r2SCAN + harmonic transition-state theory predicts that H(i) migration in tantalum disilicide (space group P6222) (no tunneling, direction unspecified) (remark: not checked against measurements) has a ratio of deuterium's diffusivity to hydrogen's (100 °C) of 0.79, a ratio of deuterium's diffusivity to hydrogen's (400 °C) of 0.74 and a ratio of deuterium's diffusivity to hydrogen's (800 °C) of 0.73.